Simulation summary

crystal	space group	case	theory	remark	result
TiMoCu	P4/nmm	Ta substituting for Ti, 1 in 8	DFT-PBEsol	-	near-Fermi-level density of states (DOS, window half-width ≈ 0.4 eV) 0.576 states/eV per atom
Al4ZnFe3	P4/mmm	neutral C_i, calculated in a cell of 32 atoms	DFT-PBEsol	-	near-Fermi-level density of states (DOS, window half-width ≈ 0.4 eV) 0.542 states/eV per atom; total spin moment per cell 0.000 Bohr magnetons; largest on-site spin moment 0.000 Bohr magnetons
BaSrAu4	P6/mmm	-	DFT-PBEsol	-	near-Fermi-level density of states (DOS, window half-width ≈ 0.4 eV) 0.347 states/eV per atom
AlGa2InIrCa	Pmma	Na_Ca, 1 in every 4 substituted	DFT (r2SCAN)	-	near-Fermi-level density of states (DOS, window half-width ≈ 0.4 eV) 0.277 states/eV per atom
hexagonal Mn3Ge	-	Ir_Ge, 1 in every 6 substituted	HSE12s	-	near-Fermi-level density of states (DOS, window half-width ≈ 0.4 eV) 0.394 states/eV per atom; spin polarization P close to the Fermi level -42.60 %; total spin moment per cell 74.9 Bohr magnetons; largest on-site spin moment 4.235 Bohr magnetons
AlMgIr2	P4/mmm	-	DFT (r2SCAN)	-	near-Fermi-level density of states (DOS, window half-width ≈ 0.4 eV) 0.328 states/eV per atom; G_Hill 121.0 GPa; Hill Young's modulus EH 303.5 GPa; C11 373.9 GPa; C12 110.2 GPa; C13 133.4 GPa
Ba2CaPd3Bi4	P-4m2	neutral Ba vacancy, 30-atom cell	hybrid DFT (HSE06)	-	near-Fermi-level density of states (DOS, window half-width ≈ 0.4 eV) 0.423 states/eV per atom
Ir3FeLa2P4	P-4m2	Mn_Fe, 1 in every 4 substituted	HISS	-	near-Fermi-level density of states (DOS, window half-width ≈ 0.4 eV) 0.287 states/eV per atom; spin polarization P close to the Fermi level 4.21 %; total spin moment per cell 13.5 Bohr magnetons; largest on-site spin moment 4.331 Bohr magnetons
La3Y2Se6	C2/m	Te substituting for Se (next to 3 Y), 1 in 18	r²SCAN+SOC	-	near-Fermi-level density of states (DOS, window half-width ≈ 0.4 eV) 0.332 states/eV per atom
ScLa3O	R-3m	N_O, 1 in every 7 substituted	DFT (LDA)	-	near-Fermi-level density of states (DOS, window half-width ≈ 0.4 eV) 0.991 states/eV per atom
A15 PtMo3	-	Ga_Mo, 1 in every 24 substituted	HISS	-	near-Fermi-level density of states (DOS, window half-width ≈ 0.4 eV) 0.665 states/eV per atom
Fe2CuS3	Pnma	-	WC	doubtful: the run may have ended in a false, metastable or unconverged electronic or spin state	near-Fermi-level density of states (DOS, window half-width ≈ 0.4 eV) 0.696 states/eV per atom
In2Pd9Sb	P4/mmm	Ag_In, 1 in every 8 substituted	DFT (r2SCAN)	-	near-Fermi-level density of states (DOS, window half-width ≈ 0.4 eV) 0.615 states/eV per atom
FeMoV6	Pm-3	neutral antisite vanadium on the Fe sublattice, calculated in a cell of 32 atoms	DFT-PBEsol	-	near-Fermi-level density of states (DOS, window half-width ≈ 0.4 eV) 1.151 states/eV per atom
Mo2W5	R-3m	-	DFT-PBEsol	-	near-Fermi-level density of states (DOS, window half-width ≈ 0.4 eV) 0.529 states/eV per atom
MnCr5Si2	P-4m2	neutral V_Mn, calculated in a cell of 32 atoms	vdW-DF3-opt2	-	near-Fermi-level density of states (DOS, window half-width ≈ 0.4 eV) 0.768 states/eV per atom